At the GGA-PBEsol level, RhGa3 [P42/mnm, No. 136] (geometry optimized at the r²SCAN level) shows a Sharvin conductance per unit area through the (001) plane of 0.181 ×10¹⁵ S/m², a Sharvin conductance per unit area through the (100) plane of 0.114 ×10¹⁵ S/m², a Sharvin conductance per unit area through the (110) plane of 0.116 ×10¹⁵ S/m², a Sharvin conductance per unit area through the (101) plane of 0.151 ×10¹⁵ S/m² and a Sharvin conductance per unit area through the (111) plane of 0.142 ×10¹⁵ S/m².
At the HSE06//r2SCAN+rVV10 level, the reaction OH(surface) + HF(g) → F(surface) + H2O(g) on OH-terminated a-SiO2 (rearranged) after substitution of F for 1.4 OH per nm² (periodic surface cell, 1.45 nm² in area) (remark: not checked against measurements; one patch of a glass that a learned potential made) shows a ΔEr averaged over coverage from 0 to this value of -0.38 eV and an average reaction energy from 0.7 per nm² to this coverage of -0.37 eV.
According to ωB97X-D3(BJ), gaseous NbCl5(NH3)⁺ (doublet, cation of: amminepentachloroniobium) has a ZPE of 1.274 eV.
At the PBEsol ΔSCF on r2SCAN+rVV10 geometries level, an O atom (bonded to H and C; donating an H bond to O) of intact adsorbed acetylacetone (enol) on non-crystalline HfO2 carrying 6.7 OH per nm² of surface (coverage = 0.84/nm2) (remark: not checked against measurements; one small patch, and a learned potential made the glass) shows a core-level O 1s binding-energy shift (relative to O bonded to H and C in gaseous Hacac) of -0.24 eV.
According to ωB97M-V/C-PCM//B3LYP-D4, the aqueous cleavage of the Si-O bond of Si(C2H5)(OH)2-OSiH3 (a cluster model of a low-k film or a silane's monolayer) by HF2⁻ (3 additional explicit H₂O, etchant at 1 mol L⁻¹, associative reaction path) (remark: this method missed its lab check) has a G(reactant complex) − G(separated reactants) at 25 °C of 11.5 kJ/mol, a G_rel of the 1st TS (forming Si–F bond, 25 °C, zero at separated reactants) of 63.4 kJ/mol, a relative Gibbs energy of the intermediate adduct (25 °C, separated reactants taken as zero) of 51.6 kJ/mol, a Gibbs free energy of TS2 (Si–O bond cleavage with H transfer) relative to the separated reactants at 25 °C of 60.5 kJ/mol and a product-complex free energy at 25 °C, referenced to the free reactants of 19.2 kJ/mol.
According to RPBE, an isolated Ru adatom on a pseudomorphic Cu monolayer on Co(0001) (remark: the added element's arrangement is assumed) has an adatom–Cu bond length (shortest) at the most stable site of 2.42 Å, a vertical adatom height in the most favourable adsorption site, referenced to the clean surface's outermost atom of 1.91 Å, a net atomic charge from Bader analysis at the most stable site of 0.04 e and a size of the adatom's Hirshfeld spin moment at its lowest-energy binding site of 2.37 Bohr magnetons.
According to transition-state theory on r2SCAN+rVV10, one H2O molecule in hydrogenated a-SiCN containing 39 atom % H (Si36N22C28H54 supercell) (closest guest–host pair H···H at 1.90 Å, in one cell's bottleneck centred 1.94 Å from the nearest atom of the glass without the guest) (remark: not checked against measurements; the glass is a bond-switching model; for the intact gas, which may also react with the glass; uncertain by an order of magnitude or more; a real film may be far more permeable) has a log10 permeability coefficient (mol m⁻¹ s⁻¹ Pa⁻¹) for that cell at 200 °C, dilute gas of -15.6 and a log10 permeability coefficient (mol m⁻¹ s⁻¹ Pa⁻¹) for that cell at 400 °C, dilute gas of -15.3.
According to PBE0-D4//rev-vdW-DF2, the sublimation Cu2(C5H10NSe2)4(s) → Cu2(C5H10NSe2)4(g) (C5H10NSe2 has SMILES CCN(CC)C(=[Se])[Se-]) (molecular solid crystallizing in P21/c, primitive cell containing 2 formula units) (remark: the same calculation in rev-vdW-DF2 missed its lab check on differences between like compounds) has a sublimation energy excluding zero-point and thermal contributions of 254.4 kJ/mol, a heat of sublimation at 298 K (approximated as static energy − 2RT) of 249.5 kJ/mol and a D4 dispersion contribution to the static sublimation energy of 237.6 kJ/mol.
At the r²SCAN level, a Ga atom (bonded to 4 O; 2.89 Å from the defect) at an O vacancy holding one H (charge -1; as H on metal; the missing O was bonded to 3 In and 1 Ga; nearest metals Ga at 2.3 Å, In at 2.3 Å, In at 2.4 Å, In at 2.5 Å and Zn at 3.1 Å) in a-InGaZnO (In:Ga:Zn = 1:2:1) (remark: such values missed their lab check; a learned potential made the glass; it may ionize in a larger cell; metals trap two of the electrons, and in HSE06 such forms are almost never as stable as charge +1; includes a lasting rearrangement of the glass) shows a gallium-71 quadrupolar coupling C_Q of -15.9 MHz and an electric field gradient asymmetry parameter of 0.43.
According to HSE06-D3//r2SCAN+rVV10, AlMe3 adsorbed on bare tetragonal SrTiO3(001), TiO2-ended (coverage 0.83 × 10¹⁴ cm⁻², molecular state) (remark: not checked against measurements; the real surface's reconstruction is left out; counts from the monomer, though the vapour can be largely dimers; at best metastable, as a reacted form is lower in r2SCAN+rVV10) has an E_slab+ads − E_slab − E_ads,free of -2.68 eV.
At the LAK on r2SCAN geometries level, an O atom (bonded to 1 Ga and 3 Zn; 2.61 Å from the defect) at an O vacancy holding one H (charge -1; as H on metal; the missing O was bonded to 2 Ga and 1 Zn; nearest metals Zn at 1.6 Å, Ga at 1.8 Å, Zn at 3.0 Å, Ga at 3.2 Å and Zn at 3.3 Å) in amorphous Ga-Zn-O with Ga:Zn = 1:2 (remark: such values missed their lab check; a learned potential made the glass; metals trap two of the electrons, and in HSE06 such forms are almost never as stable as charge +1) shows a ¹⁷O C_Q of 1.27 MHz.
According to PBE0-D3(BJ), the gas-phase reaction Ba(hfac)2 → Ba(hfac) + hfac (hfac: hexafluoroacetylacetonato) has a Ba-O bond length to the leaving ligand in the reactant of 2.558 Å, a total Wiberg-Mayer bond index to the leaving ligand of 0.23, a net Bader charge on the leaving group in the reactant of -0.87 e and an unrelaxed electronic dissociation energy of 556 kJ/mol.
According to r2SCAN + transition-state theory with a kT/h prefactor, O vacancy near the amorphous ZrO2/amorphous SiO2 interface (1.2 Å into the amorphous ZrO2 from interface 1, total charge +1, reaction: H in the O vacancy → the vacancy + H on a nearby anion) (remark: one path at one site in one model; an end point may not be fully relaxed; may include a change elsewhere in the stack; more than one step, with one saddle converged; the path dips below its start; not checked against measurements) has a lg(kf/s⁻¹), ZPE-corrected, at 125 °C of -19.0 and a lg(kf/s⁻¹), ZPE-corrected, at 400 °C of -5.7.
At the HSE06//r2SCAN+rVV10 level, initially bare rutile-phase TiO2(110) with O replaced by F (2 F per O) at an areal density of 2.6 O nm⁻² (periodic surface cell, 1.15 nm² in area) (remark: sensitive to the slab's thickness) shows a vacuum potential energy step change from the unmodified surface, relative to the deep-slab potential of 0.94 eV.
At the harmonic transition-state theory on optB88-vdW//rev-vdW-DF2 level, the reaction TiCpCl3* → TiCpCl2* + Cl* on Al-terminated Al3Ti(110) (remark: the same calculation in rev-vdW-DF2 missed its lab check on barriers) shows a log10(k1/s⁻¹), forward step, T = 200 °C of 9.0, a log10(k1/s⁻¹), forward step, T = 300 °C of 9.5, a log10(k1/s⁻¹), forward step, T = 400 °C of 9.9, a log10 of the site-normalized backward rate constant in s⁻¹ at unit coverages, 300 °C of 3.7 and a base-10 logarithm of the reactive sticking coefficient at 300 °C of 0.0.
According to ωB97M-V//r2SCAN+rVV10, the reaction O-H* + SiH2Cl2 → O-SiH2Cl* + HCl on non-crystalline Al2O3 with 7.2 surface OH groups per square nanometer (1.11 nm² of surface per supercell) (remark: not checked against measurements; one patch of a glass that a learned potential made; other bonds change too; the slab has a lower form) has a reaction energy with the products still adsorbed, referenced to the separated reactants of -1.24 eV, an energy of the separated products relative to the separated reactants of -0.79 eV and a desorption energy of the gaseous by-product of 0.45 eV.
At the LAK on r2SCAN geometries level, a Zn atom (bonded to 4 O; 3.80 Å from the defect) at an O vacancy (charge +2; the missing O was bonded to 2 In, 1 Ga and 1 Zn; nearest metals In at 2.4 Å, In at 2.5 Å, Zn at 2.5 Å, Ga at 2.9 Å and Ga at 3.4 Å) in amorphous InGaZnO4 cooled from the melt at 3 K/ps (remark: such values missed their lab check; a learned potential made the glass) shows a ⁶⁷Zn NMR quadrupolar coupling parameter C_Q of 19.7 MHz.
At the r2SCAN+rVV10 level, the band of the antisymmetric Hf-N stretch of N bonded to two C and Hf (mixed with the rock of CH3 bonded to N; skeletal bend at N bonded to two C and Hf; one mode per cell) at the reacting site after the step O-H* + Hf(NEtMe)4 → O-Hf(NEtMe)3* + HNEtMe on Ge(100)-(2×1) with 0.5 ML OH and 0.5 ML H (one of each on every dimer, OH all on one side of the row) (computational cell 1.3 nm² in area) (remark: the product may have lower forms) shows a harmonic vibrational frequency of 516 cm^-1 and a vibrational wavenumber in the harmonic approximation with hydrogen exchanged for deuterium of 459 cm^-1.
According to RPBE//rev-vdW-DF2, the reaction Ru(hfac)* → Ru(CF3C(O)CC(CF3)O)* + H* on Ru(0001) (hfac: hexafluoroacetylacetonate) has an ETS − EIS, with the adsorbed reactant as initial state of 0.32 eV.
At the r²SCAN level, P_i migration in 4H-SiC [P63mc, No. 186] (path: the lowest for long-range travel within one plane, charge -1) (remark: not checked against measurements) shows an activation energy for migration of 1.27 eV.
According to RPBE + transition-state theory with r2SCAN vibrations, a vacancy on the Ir sublattice at the Si-terminated (011) surface of MnP-type IrSi (unreconstructed surface, lowest-energy termination) (remark: the same calculation in r2SCAN missed its lab check on pure metals' adatoms; the perfect crystal would probably distort at 0 K; a lower path may exist; the crystal distorts easily, so it may depend on the cell; may not be converged with the cell's size) has a log10 of the surface mass-transport diffusivity δD (cm³/s) at 100 °C across [100], stoichiometric crystal of -61.2, a log10 of the surface mass-transport diffusivity δD (cm³/s) at 300 °C across [100], stoichiometric crystal of -42.7 and a log10 of the surface mass-transport diffusivity δD (cm³/s) at 400 °C across [100], stoichiometric crystal of -37.6.
At the B3LYP-D4/C-PCM level, the fourth intermediate in the aqueous cleavage of the Si-O bond of Si(NH2)2(OH)-OSiH3 (a cluster model of silicon oxynitride) by HF with H3O⁺ (3 further explicit waters, etchant at 1 mol/L, its parts already together, associative path; at this point: adduct) shows a r(Si–O_leaving) of 1.779 Å, a Si–F bond distance (new bond) of 1.714 Å and a new bond–leaving group bond angle of 89 degrees.
According to rev-vdW-DF2, an adlayer of CH3C on Si-terminated NbSi2(10-12) (1.53 nm² cell) (remark: the surface itself rearranges) has a surface work function at 10.4 adsorbates/nm² of 3.56 eV and a Bader net charge per adsorbed species (mean) at 10.4/nm² of -1.51 e.
At the HSE06 on r2SCAN+rVV10 geometries level, O in place of N at the 180° domain wall on (10-10) in wurtzite AlN (the zigzag inversion boundary IDB*, at -2% biaxial strain across the polar axis, charge +1, one defect per 92 Å² of wall, wall moving held flat) (remark: not checked against measurements) shows a clean-wall barrier for an equal wall area of 3.769 eV.